When rhombohedral PbHg2Au4 [R-3m, no. 166] is calculated with r2SCAN, the density is 15.19 g/cm³, the energy above competing phases is 61 meV/atom, the cohesive energy is 2.47 eV/atom and the states at Fermi level is 0.38 per eV per atom.